Computed values

compound & system & theory & remark & result \\
\hline
CHNH$_{2}$* → CNH$_{2}$* + H* on Rh(111) & - & r2SCAN+rVV10//rev-vdW-DF2 & the same calculation in rev-vdW-DF2 missed its lab check; the slab's lower magnetic state isn't used & activation barrier from the adsorbed reactant 0.45 eV \\
AlF$_{3}$* → AlF$_{2}$* + F* on Mo(111) & - & rev-vdW-DF2 & this method missed its lab check & activation barrier from the adsorbed reactant 0.88 eV; energy of the transition state relative to the gas-phase reactant -2.36 eV \\
the reaction BOH* → OH* + B* on Ru(0001) & - & rev-vdW-DF2 & this method missed its lab check & activation barrier from the adsorbed reactant 1.85 eV \\
reaction Ti(CH3CH(CH3)O)4* → Ti(CH3CH(CH3)O)3* + CH3CH(CH3)O* on Si-terminated C54-TiSi2(111) precovered with 17.6 Ti per nm² & 1.82 nm² of surface per periodic cell & optB88-vdW//rev-vdW-DF2 & the same calculation in rev-vdW-DF2 missed its lab check on clean surfaces' barriers; an adsorbed state may be short-lived; only an estimate, as no saddle converged & activation barrier from the adsorbed reactant 0.27 eV \\
scission of chemisorbed SiF$_{2}$N(CH$_{3}$)$_{2}$ into adsorbed SiFN(CH$_{3}$)$_{2}$ and adsorbed F on CsCl-type RuSi(110) with Ru/Si termination & - & r2SCAN+rVV10//rev-vdW-DF2 & the same calculation in rev-vdW-DF2 missed its lab check & activation barrier from the adsorbed reactant 1.15 eV \\
the reaction SiOC(CH3)(CHC(CH3)(O))* → acac* + Si* on Ir(111) & acac: acetylacetonate & rev-vdW-DF2 & this method missed its lab check & activation barrier from the adsorbed reactant 0.60 eV \\
reaction Co(Me-amd)2* → Co(CH3NC(CH3)NCH2)(Me-amd)* + H* on Co/Si-terminated CoSi(100) & Me-amd: N,N'-dimethylacetamidinate & rev-vdW-DF2 & this method missed its lab check; the barrier may be too low, as DFT didn't follow the whole path & activation barrier from the adsorbed reactant 0.71 eV; energy of the transition state relative to the gas-phase reactant -4.14 eV \\
elementary step *PO → *O + *P on the Si-terminated (111) surface of NiSi$_{2}$ & - & r2SCAN+rVV10//rev-vdW-DF2 & the same calculation in rev-vdW-DF2 missed its lab check & activation barrier from the adsorbed reactant 0.92 eV \\
the reaction CHCHCH* → C2H2* + CH* on Si-terminated PtSi(011) (axes b < a < c) & - & rev-vdW-DF2 & this method missed its lab check; the surface itself rearranges & activation barrier from the adsorbed reactant 2.50 eV \\
reaction Mo((CH3)3CN)* → Mo(CH3C(CH2)(CH3)N)* + H* on Mo/Si-terminated tetragonal MoSi2(110) & - & optB88-vdW//rev-vdW-DF2 & the same calculation in rev-vdW-DF2 missed its lab check; the barrier may be too low, as DFT didn't follow the whole path & activation barrier from the adsorbed reactant 1.31 eV \\
reaction NH* → H* + N* on N-terminated ε-TaN(10-11) & - & optB88-vdW//rev-vdW-DF2 & the same calculation in rev-vdW-DF2 missed its lab check & activation barrier from the adsorbed reactant 1.62 eV \\
CH$_{3}$* → CH$_{2}$* + H* on Al/Sc-terminated Al$_{3}$Sc(111) & - & optB88-vdW//rev-vdW-DF2 & the same calculation in rev-vdW-DF2 missed its lab check & activation barrier from the adsorbed reactant 1.04 eV \\
loss of one Cl atom from adsorbed Ta(CH$_{3}$)Cl to the surface, forming Ta(CH$_{3}$)* and Cl*, on Al-terminated Al$_{3}$Ta(110) & - & rev-vdW-DF2 & this method missed its lab check & activation barrier from the adsorbed reactant 0.80 eV \\
dissociation of adsorbed AlH$_{2}$(N(CH$_{3}$)$_{3}$) into adsorbed AlH(N(CH$_{3}$)$_{3}$) and an adsorbed H atom on the (111) surface of Cu & - & r2SCAN+rVV10//rev-vdW-DF2 & the same calculation in rev-vdW-DF2 missed its lab check & activation barrier from the adsorbed reactant 0.12 eV \\
the reaction Al(CH3CH(CH2)CH3)3F* → Al(CH3CH(CH2)CH3)3* + F* on Al/Rh-terminated RhAl(110) & - & optB88-vdW//rev-vdW-DF2 & the same calculation in rev-vdW-DF2 missed its lab check & activation barrier from the adsorbed reactant 1.19 eV \\
splitting of adsorbed CO into C and O adatoms on Al/Ni-terminated NiAl(110) & - & r2SCAN+rVV10//rev-vdW-DF2 & the same calculation in rev-vdW-DF2 missed its lab check & activation barrier from the adsorbed reactant 1.58 eV; energy of the transition state relative to the gas-phase reactant 0.11 eV \\